Q: What does PBEsol give for titanium tritelluride (TiTe3) [P4/mmm, No. 123] ((110) plane strained biaxially by -1%)?
A: The density of states within about 0.2 eV of the Fermi level is 0.935 states/eV per atom, the mean Fermi velocity is 4.427 10⁵ m/s, the spin polarisation near the Fermi level is 60.10 %, the largest spin moment on one atom is 1.490 μB, the energy relative to the unstrained cell is 2.772 meV/atom and the mean in-plane stress, positive in tension is -1.481 GPa.

Q: What does HSE06 give for Hf4BP3 [Pm-3m, No. 221] (at p = 4.5 GPa)?
A: The density of states within about 0.2 eV of the Fermi level is 0.220 states/eV per atom.

Task: estimate the PBEsol result for Cu6GaSb [Pmm2, No. 25] (at p = 10 GPa).
Answer: density of states within about 0.2 eV of the Fermi level 0.256 states/eV per atom

Task: estimate the WC result for AgLa2O3H [Immm].
Answer: density of states within about 0.2 eV of the Fermi level 0.106 states/eV per atom

Task: estimate the LDA result for TaNTe [P4/nmm, No. 129].
Answer: density of states within about 0.2 eV of the Fermi level 0.516 states/eV per atom

Task: estimate the BLYP result for Lu3InC [Pm-3m, No. 221] (+1.6% equibiaxial strain in (110), other strain components zero).
Answer: density of states within about 0.2 eV of the Fermi level 0.148 states/eV per atom, energy relative to the unstrained cell 6.938 meV/atom and mean in-plane stress, positive in tension 2.955 GPa

Task: estimate the MS1 result for beta1-Cu3Al [Fm-3m, No. 225] ([111] axis strained uniaxially by +0.5%).
Answer: density of states within about 0.2 eV of the Fermi level 0.259 states/eV per atom, mean Fermi velocity 12.03 10⁵ m/s, energy relative to the unstrained cell 0.018 meV/atom and uniaxial stress, positive in tension 1.457 GPa

Task: estimate the r²SCAN-L result for Cr2NiB2 [Immm, No. 71].
Answer: density of states within about 0.2 eV of the Fermi level 0.582 states/eV per atom